DFT results

[harmonic transition-state theory on rev-vdW-DF2] elementary step Al(N(CH₃)₂)2* + TaF₅* → Al(N(CH₃)₂)2F* + TaF₄* over Al₃Ta(110) with Al termination (remark: this method missed its lab check on barriers): log10(kf/s⁻¹) at 200 °C, per site at unit coverages = 11.4, log10(kf/s⁻¹) at 300 °C, per site at unit coverages = 11.6, log10(kf/s⁻¹) at 400 °C, per site at unit coverages = 11.7, log10 of the reverse rate constant in s⁻¹ at 300 °C, per site at unit coverages = 3.8
[harmonic transition-state theory on r2SCAN+rVV10//rev-vdW-DF2] dissociation of adsorbed SiH into H* and Si* on Rh(211) at a Si precoverage of 20.6 nm⁻², 1.07 nm² cell (remark: the same calculation in rev-vdW-DF2 missed its lab check on clean surfaces' barriers; the surface itself rearranges; the layer rearranges into a lower form than its reference; the layer has a lower arrangement that the search missed; the barrier may be too high, as the path starts above the reactants' lowest state; counts from the reactant's rearranged layer; the top may be too high, as its layer is in a higher form than the reactant's; a lower path, on which other bonds change too, may exist; the slab's lower magnetic state isn't used): log₁₀ of the forward rate constant kf (s⁻¹) at 200 °C = 1.4, log₁₀ of the forward rate constant kf (s⁻¹) at 300 °C = 3.4, log₁₀ of the forward rate constant kf (s⁻¹) at 400 °C = 4.8